Simulation summary

| Compound | Space group | System | Functional | Theoretical energy band gap [eV] |
|---|---|---|---|---|
| Zr3Si3N8 | R3 | +1.6% uniaxial strain along [0001], other dimensions held | HSE06@PBE | 3.76 |
| In2SeS | P63mc | - | DFT (LDA) | 0.51 |
| 3R-MoS2 | R3m | - | hybrid DFT (HSE06) | 1.40 |
| vacancy-ordered double perovskite Rb2MoCl6 | - | - | hybrid DFT (HSE06) | 0.00 |